| crystal | case | functional | remark | HOMO energy relative to the polar Pca2_1 film, anion-aligned [eV] | conduction band minimum relative to that of the polar Pca21 film (aligned at the anions) [eV] |
|---|---|---|---|---|---|
| t-phase ZrO2 (P42/nmc) with 6.25% Nd (cation-site basis) and 1.56% compensating O vacancies (O-site basis) | epitaxially strained to the (001) plane of the polar phase at -2% biaxial strain, in its own lowest-energy orientation, single Zr30Nd2O63 SQS | HSE06 on r2SCAN+rVV10 geometries | not checked against measurements; 4f levels left out | -0.04 | 0.63 |